Formula	Space group	Case	Method	Remark	Average electron effective mass [m₀]
alpha-cristobalite germanium(IV) oxide	P4$_{1}$2$_{1}$2, No. 92	-0.8% uniaxial strain along [110]	hybrid DFT (HSE06)	-	0.44
monoclinic Sn$_{2}$SeTe	Cm, No. 8	-	r2SCAN+rVV10	-	0.18
cubic NaVN$_{2}$	Fd$\bar{3}$m, No. 227	-	SG4	-	0.21
triclinic La$_{2}$TaNbO$_{8}$	P$\bar{1}$, No. 2	on the lattice of Lu2TaNbO8	DFT (r2SCAN)	-	2.38
NiAs-type MgTe	P63/mmc	-	hybrid DFT (HSE06)	-	0.27
tetragonal Sc$_{4}$GaN$_{5}$	I$\bar{4}$m2, No. 119	-	DFT (r2SCAN)	-	0.98
tetragonal BaPb$_{3}$S$_{4}$	P4/mmm, No. 123	-	DFT-PBEsol	-	0.17
Ga4TeSeS2	-	nanosheet, uniaxial ε = -1.5% along the shortest lattice translation	DFT-PBEsol	doubtful	0.33